| crystal | symmetry | case | theory | remark | result | observed |
|---|---|---|---|---|---|---|
| Y2Ru2O7 | Fd-3m | -1% biaxial strain in the (001) plane | DFT (r2SCAN) | - | net magnetic moment 0.36 μB per atom | - |
| Tl2AgSb | Amm2 | - | DFT-PBEsol | - | volume 27.6 Å³ per atom | - |
| Ir2 Ni1 | P-3m1 | +0.75% biaxial strain in the (11-20) plane | r2SCAN+rVV10 | - | computed band gap 0.00 eV | - |
| Ba1 Sn2 | P6/mmm | - | MACE-MPA-0 (machine-learned potential) | - | elastic constant C11 43.87 GPa; elastic constant C12 47.52 GPa; elastic constant C13 9.77 GPa; elastic constant C33 35.65 GPa; elastic constant C44 12.77 GPa | - |
| Ge4 O7 S1 | R3 | - | BEEF-vdW | doubtful: it includes the strain energy of another functional's geometry | formation energy -1.04 eV per atom | - |
| CdHg4Se5 | I-4 | -1.5% biaxial strain in the (001) plane | DFT (r2SCAN) | - | computed band gap 0.00 eV | - |
| Ag2 Ba2 S1 Se4 Zr1 | Cm | - | DFT (r2SCAN) | - | volume 26.4 Å³ per atom | - |
| Al5 As7 Ga3 P1 | R3m | at 1.5 GPa | hybrid DFT (HSE06) | - | change in volume -1.868 % | - |
| Cu1 Ru2 Ti3 | P4/mmm | - | PET-MAD-S 1.6 (machine-learned potential) | - | elastic constant C44 67.39 GPa; Poisson's ratio (Hill average) 0.290; longitudinal speed of sound in a polycrystal 5.419 km/s; transverse speed of sound in a polycrystal 2.949 km/s; elastic Debye temperature 401.5 K | - |
| Pb1 S3 Sn2 | P-3m1 | -1.5% uniaxial strain along [1-100] | DFT-PBEsol | - | energy relative to the unstrained cell 1.139 meV/atom; uniaxial stress, positive in tension -0.922 GPa | - |
| In3Al2Sb3As2 | Cm | at 1.5 GPa | hybrid DFT (HSE06) | - | longest distance from As to its first shell of neighbours 2.640 Å; change in volume -2.589 % | - |
| BaSiO3 | P212121 | +1.2% biaxial strain in the (001) plane | DFT (r2SCAN) | - | onset of strong absorption (10 per μm) 6.485 eV; reflectance at 589 nm 6.962 %; refractive index at 589 nm 1.717; extinction coefficient at 589 nm 0.000; refractive index at 193 nm 2.152; extinction coefficient at 193 nm 0.130 | unstrained BaSiO3 (P212121): refractive index 1.67 |
| Hg4 Mg4 S7 Se1 | P3m1 | - | DFT-PBEsol | - | formation energy -0.76 eV per atom | - |
| Ag3 Fe4 Pt2 | Imm2 | - | EAM (force field) | without LO-TO splitting | highest zone-center phonon frequency 256 cm⁻¹ | - |
| Hg2 Mg2 Sr1 | I4/mmm | - | PET-OMat-S (machine-learned potential) | without LO-TO splitting | highest zone-center phonon frequency 223 cm⁻¹ | - |
| Ba2 O6 Sn1 Ti1 | P4/mmm | +3.6% shear strain between [001] and [110] | DFT (r2SCAN) | doubtful | hole mass (harmonic mean over directions) 1.168 m_e | - |
| Li1 O6 Ru1 Y2 | P2<sub>1</sub>/c | - | DFT-PBEsol | - | largest spin moment on one atom 1.893 μB | - |
| Co4 Ni3 Pt1 | P2/m | - | SevenNet-l3i5 (machine-learned potential) | without LO-TO splitting | highest zone-center phonon frequency 331 cm⁻¹ | - |
| Mn1 Pd9 Ta2 | I4/mmm | +2.4% uniaxial strain along [100], other dimensions held | r2SCAN+rVV10 | not the ground state | computed band gap 0.00 eV | - |
| ZrTa2SiC4 | R3m | - | r2SCAN-L | - | computed band gap 0.00 eV | - |
| Mn1 Nb2 | I4/mmm | - | DFT-PBEsol | - | elastic Debye temperature 383.7 K | - |
| MgGeN2 | R-3m | +1% uniaxial strain along [1-100] | DFT (LDA) | - | volume 9.3 Å³ per atom | - |
| TaNbAl6 | Amm2 | - | DFT (r2SCAN) | - | density 5.762 g/cm³; mean distance to the nearest neighbour 2.708 Å; lattice constant a 8.541 Å; lattice constant b 5.423 Å; lattice constant c 16.27 Å | - |
| Ge5 S3 Te2 | Immm | - | r2SCAN+rVV10 | - | formation energy -0.09 eV per atom | - |